Simulation summary

Task: estimate the PBEsol result for the neutral Mg vacancy in MgCuP [Pnma] (24-atom simulation cell, with respect to the elemental phases).
Answer: formation enthalpy 1.63 eV

Task: estimate the PBEsol result for the neutral O vacancy (next to 2 Mg and 2 Mo) in majindeite (Mg2Mo3O8) (26-atom simulation cell, with respect to the elemental phases).
Answer: formation enthalpy 5.65 eV

Q: What does revPBE give for the neutral Si vacancy (site 3 of 10) in GeSi5 [P3m1] (48-atom supercell, Si-rich conditions) (remark: doubtful: it includes the strain energy of another functional's geometry)?
A: The formation enthalpy is 2.76 eV.

Q: What does MACE-MPA-0+D3(BJ) (machine-learned potential) give for the neutral O vacancy (site 4 of 4) in MgZn2O3 [R3] (24-atom simulation cell, with respect to the elemental phases)?
A: The formation enthalpy is 4.39 eV.

Task: estimate the MACE-MPA-0 (machine-learned potential) result for a neutral B antisite on the P site in AlBNP [P3m1] (36-atom supercell, -1% in-plane biaxial strain, (0001)-oriented in the ordered crystal's frame, pure-element reservoirs).
Answer: formation enthalpy 1.60 eV

Q: What does PBEsol give for the neutral As vacancy in wurtzite BAs [P6_3mc] (36-atom supercell, B-rich conditions)?
A: The formation enthalpy is 5.62 eV.

Q: What does PBE give for the neutral Zr self-interstitial in ZrWN2 [P-6m2] (32-atom simulation cell, with respect to the elemental phases) (remark: doubtful: it includes the strain energy of another functional's geometry)?
A: The formation enthalpy is 5.46 eV.

Q: What does SCAN give for the neutral Li vacancy in LiAlBr4 [Cmmm] (48-atom simulation cell, with respect to the elemental phases) (remark: doubtful: it includes the strain energy of another functional's geometry)?
A: The formation enthalpy is 3.94 eV.

Q: What does PBE give for a neutral Si vacancy (site 2 of 2) in Si2GeN4 [P21/m] (28-atom cell, from the pure elements)?
A: The formation enthalpy is 11.27 eV.

Task: estimate the PET-OMat-S (machine-learned potential) result for a neutral W vacancy (site 3 of 4) in W2SeTe3 [Pm] (24-atom cell, from the pure elements) (remark: doubtful: it includes the strain energy of another functional's geometry).
Answer: formation enthalpy 1.52 eV

Q: What does PBE give for a neutral Ti antisite on the Hf site in ordered Hf0.5Ti0.5Si2 [F222] (36-atom simulation cell, with respect to the elemental phases) (remark: doubtful: it includes the strain energy of another functional's geometry)?
A: The formation enthalpy is -0.18 eV.

Task: estimate the LDA result for neutral C at an interstitial site in Pd3Cu [I4/mmm] (32-atom supercell, Pd-rich conditions) (remark: doubtful: it includes the strain energy of another functional's geometry).
Answer: formation enthalpy 0.52 eV

Task: estimate the LDA result for the neutral Nb vacancy in Heusler NbRu2Al (32-atom simulation cell, with respect to the elemental phases).
Answer: formation enthalpy 4.63 eV

Task: estimate the PBE result for a neutral Al antisite on the In site (site 3 of 4) in In4GaAlAs6 [P1] (24-atom simulation cell, with respect to the elemental phases) (remark: doubtful: it includes the strain energy of another functional's geometry).
Answer: formation enthalpy -0.81 eV

Task: estimate the PBE+D2 result for a neutral Se antisite on the Te site in ordered MoSe1.5Te0.5 [P3m1] (biaxially strained by -1.5% in the (0001) plane, supercell of 24 atoms, pure-element chemical potentials) (remark: doubtful: it includes the strain energy of another functional's geometry).
Answer: formation enthalpy -0.99 eV

Q: What does PBE give for a neutral Sc antisite on the Cr site in ScCrO3 [R3c] (40-atom simulation cell, with respect to the elemental phases)?
A: The formation enthalpy is -3.62 eV.